DFT results

Calculations on ZnN6 [C2] (+1.6% biaxial strain in the (010) plane) with DFT-HSE06 yield a cell length a of 11.35 Å, a unit cell dimension b of 5.675 Å, a c-axis lattice parameter of 7.349 Å, a density ρ of 2.334 g/cm³, an average nearest-neighbor distance ⟨d_NN⟩ of 1.281 Å and a smallest first-neighbour distance of nitrogen of 1.133 Å.
Calculations on NaBaHgBi [F-43m] (+1% biaxial strain in the (111) plane) with DFT-HSE06 yield a cell length a of 8.183 Å, a density ρ of 6.909 g/cm³, an average nearest-neighbor distance ⟨d_NN⟩ of 3.479 Å, a smallest first-neighbour distance of barium of 3.529 Å, a longest Ba bond length in the first coordination shell of 3.549 Å and a strain component in the direction normal to (111) of -0.903 %.
Calculations on Rb2I3BrF2 [I4mm] with PET-MAD-S 1.6 (machine-learned potential) yield a formation enthalpy of -1.58 eV atom⁻¹.
Calculations on SnCd2Se3S [Cm] (+3.6% uniaxial strain along [001]) with DFT-r2SCAN yield an atomic volume of 29.5 Å^3/atom.
With DFT-r2SCAN, we obtain for Zn2SbNi3O8 [R-3m] (remark: not the ground state) an atomic volume of 10.7 Å^3/atom.
With HLE16, we obtain for AuAlS2 [P42/m] an electron effective mass of 2.34 m₀.
With DFT-HSE06, we obtain for BiScMg2O6 [R3] a computed band gap of 3.74 eV.
With DFT-PBEsol, we obtain for Pd2Te [P6_3/mmc] a formation enthalpy of -0.24 eV atom⁻¹.